Computed values

When an Agᵢ center in cubic ordered Mg₀.₇₅Cd₀.₂₅Te [P4̄3m] (ordered alloy) is calculated with r2SCAN+rVV10 with HSE06 band edges (remark: a lower state may be missing; the guest may have taken a host atom's site; such peaks were too low in GaN), the PL peak position for radiative hole capture by the -1 charge state is 1.85 eV.
When N on C's site at the C core of the 30° Shockley partial in SiC [F-43m] (Burgers vector 1/6⟨112⟩, line along ⟨110⟩, glide plane (111), core structure: glide set, with its core atoms paired along the line, one defect per 12.3 Å of line) is calculated with DFT-r2SCAN, the shortest interatomic distance to N at the core in charge state 0 is 1.75 Å, the Löwdin Q(N), core site, charge state 0 is -0.98 e, the Hirshfeld moment on the N atom at the dislocation core (q = 0) is 0.02 Bohr magnetons, the separation between the most favourable binding site and the centre of the dislocation core in charge state 0 is 0.5 Å and the excess Voronoi volume, in the undecorated dislocation core, of the lowest-energy site for defect charge 0 is -4.2 %.
When O vacancy near the amorphous ZrO₂/amorphous SiO₂ interface (1.3 Å into the a-ZrO₂ layer from interface 2, bonded to 3 Zr, EF at EV(a-ZrO₂), reference: O₂ molecules) is calculated with HISS (remark: one site in one model; not checked against measurements), the formation energy for a defect charge of +1 is 1.39 eV and the formation energy for a defect charge of 0 is 5.83 eV.
When an O atom (bonded to 1 In, 1 Ga and 1 Zn; 3.71 Å from the defect) at an O vacancy with one H 2.3 Å away (charge +1; as H on metal; the missing O was bonded to 1 In, 1 Ga and 1 Zn; the metals nearest to the vacant site are In at 2.1 Å, Zn at 2.4 Å, Ga at 3.3 Å, In at 3.5 Å and Zn at 3.7 Å) in amorphous InGaZnO₄ with a low mass density of 5.24 g cm⁻³ is calculated with DFT-r2SCAN (remark: such values missed their lab check; a learned potential made the glass; includes a lasting rearrangement of the glass), the C_Q (e²qQ/h) of ¹⁷O is 5.70 MHz and the quadrupole asymmetry parameter η is 0.22.
We ran DD-r2SCAN on an Al_{Ti} center in tetragonal TiSrO₃ (spin magnetic moments of 1 and 0 μB in charge states 0 and -1, respectively) (remark: one charge is never the lowest (negative U); depends on the cell's size; may include a distortion of the host itself; from an extrapolated curve; such barriers missed their lab check, and real ones can be far lower) and found that its Marcus barrier height for electron trapping at the defect with charge 0 is 0.95 eV, its classical hole capture barrier at charge -1 from the configuration coordinate diagram is 0.06 eV and its Eb (Marcus), hole capture, q = -1 is 0.07 eV.
We ran rev-vdW-DF2 on the splitting of surface-bound SiH₂Cl₂ into adsorbed SiHCl₂ and one hydrogen adatom on the silicon-terminated (112) face of tetragonal WSi₂ precovered with 12.9 oxygen atoms per square nanometer (1.24 nm² of surface per periodic cell) (remark: this method missed its lab check on clean surfaces' barriers; the barrier may be too high, as the path starts above the reactants' lowest state; the surface itself rearranges; the layer rearranges into a higher form than its reference, and a lower one may exist; may include a further rebuilding of the surface) and found that its ETS − E(gas-phase reactant) is 1.48 eV and its transition-state destabilization relative to the clean surface, both energies referenced to the gas (positive = less stable) is 1.61 eV.
We ran LAK on r2SCAN geometries on an O atom (bonded to 1 Ga and 2 Zn; 2.70 Å from the defect) at an O vacancy (charge 0; the missing O was bonded to 2 Ga and 1 Zn; nearest metals Ga at 1.5 Å, Ga at 1.7 Å, Zn at 2.0 Å, Zn at 3.5 Å and Ga at 3.6 Å) in a-In–Ga–Zn–O with cation ratio In:Ga:Zn = 1:1:2 (remark: such values missed their lab check; a learned potential made the glass; the sign means little, as η is near 1) and found that its C_Q (e²qQ/h) of ¹⁷O is 3.33 MHz.
We ran transition-state theory on rev-vdW-DF2//r2SCAN+rVV10 on the reaction O-SnCl3* + NH3 → O-SnCl2(NH2)* + HCl (co-reactant's ligand exchange; following O-H* + SnCl4 → O-SnCl3* + HCl; the grafted Sn is bonded to one O of the surface) on α-cristobalite SiO₂(101) with a single-silanol density of 4.9 nm⁻² (calculated in a cell of 1.63 square nanometers) (remark: r2SCAN+rVV10 missed its lab check on barriers; a lower path may exist; the products lie above the transition state) and found that its log_10 r for barrier crossing from the gas phase (r in s⁻¹ per unoccupied site, p = 1 Torr, T = 300 °C) is 2.0, its log_10 r for barrier crossing from the gas phase (r in s⁻¹ per unoccupied site, p = 1 Torr, T = 400 °C) is 2.0, its log10(kf/s⁻¹) at 100 °C starting from the adsorbed pre-reaction complex is -3.1, its log10(kf/s⁻¹) at 200 °C starting from the adsorbed pre-reaction complex is 0.0, its log10(kf/s⁻¹) at 300 °C starting from the adsorbed pre-reaction complex is 2.1 and its log10(kf/s⁻¹) at 400 °C starting from the adsorbed pre-reaction complex is 3.6.